Simulation summary

* W2Re2TeSSe6 [#6]: HSE06 (remark: doubtful: it includes the strain energy of another functional's geometry) ΔH_mix relative to WReSSe3 (Pmn21) and WReTeSe3 (Pmn21) 2.619 meV/atom